Simulation summary

We ran CCSD(T) embedded in RPA+ on sodium hopping between interstitial positions in zinc-blende boron nitride (q = +1) (remark: this method missed its lab check) and found that its migration barrier (in all three dimensions) is 1.97 eV.

When selenium hopping between interstitial positions in ordered MgTe₀.₂Se₀.₈ (#119) (path: the easiest) is calculated with r2SCAN+rVV10 on a learned potential's paths, the migration barrier is 0.56 eV.

We ran r2SCAN on a learned potential's paths on Ge migration by the interstitial mechanism in LaRh2Ge2 (I4/mmm) (path: the easiest) and found that its migration barrier is 0.40 eV.

We ran r2SCAN on hafnium hopping between interstitial positions in β-silicon nitride (#176) (q = +2, unpaired electrons: 2) and found that its migration barrier (along [0 0 1]) is 0.63 eV.